Simulation summary

Compound  Symmetry  Theory  Computed band gap [eV]
tetragonal Ga1 Li1 Mg2 S4  I-4, no. 82  HSEsol  4.09